DFT results

## Al2 Co1 Ir1 (space group Fm$\bar{3}$m), (110)-oriented surface, film 8.3 angstroms in thickness
PBEsol results
average nearest-neighbour interatomic distance: 2.481 angstrom
geometric slab thickness excluding atomic radii: 6.396 angstrom
shortest interatomic distance: 2.433 angstrom

## Cl2 In1 Te2 Y1 (space group Pc), 2D sheet, number of layers: 2
PBE+D3(BJ) results
average nearest-neighbour interatomic distance: 2.673 angstrom
thickness t measured between outermost atomic centres: 10.15 angstrom
avg. interlayer spacing: 6.564 angstrom

## Pt2Mo-type VNi2 (space group Immm), (001) surface, 7.5 Å film
PBEsol results
average nearest-neighbour interatomic distance: 2.458 angstrom
geometric slab thickness excluding atomic radii: 6.153 angstrom
shortest interatomic distance: 2.447 angstrom

## N1 Ta1, (10$\bar{1}$0)-oriented film, approximately 7 Å thick, with V on the outermost Ta sites
LDA results
average nearest-neighbour interatomic distance: 2.010 angstrom
thickness t measured between outermost atomic centres: 5.133 angstrom
nearest-neighbor distance between a substituted site and the rest of the film: 1.941 angstrom

## Ge2 Se1 Sn1 Te2 (space group P3m1), (11$\bar{2}$0)-oriented surface, film 6.3 angstroms in thickness
PBE results
average nearest-neighbour interatomic distance: 2.677 angstrom
geometric slab thickness excluding atomic radii: 4.214 angstrom
shortest interatomic distance: 2.565 angstrom

## B2 ScRu (space group Pm-3m), (110) surface, 4.5 Å film
PBE results
average nearest-neighbour interatomic distance: 2.631 angstrom
geometric slab thickness excluding atomic radii: 2.466 angstrom
shortest interatomic distance: 2.631 angstrom

## Ga1 Nb2 Rh1 (space group Pmmm), (110)-oriented surface, film 11.6 angstroms in thickness
PBEsol results
average nearest-neighbour interatomic distance: 2.683 angstrom
geometric slab thickness excluding atomic radii: 9.899 angstrom
shortest interatomic distance: 2.644 angstrom

## Ag1 Co1 V1 (space group Imm2), (100)-oriented surface, film 4.5 angstroms in thickness
PBE results
remark: doubtful
average nearest-neighbour interatomic distance: 2.388 angstrom
geometric slab thickness excluding atomic radii: 3.738 angstrom
shortest interatomic distance: 2.162 angstrom